unpassivated Ag(111) surface, reaction CoCp(CO)2 → Co(C5H5)(CO)* + CO* (dissociative adsorption), 1.15 nm² cell by r2SCAN+rVV10 => d(Co–C) at the TS (bond cleaved) 2.69 angstrom, lower bound on the imaginary frequency of the transition state 140 cm⁻¹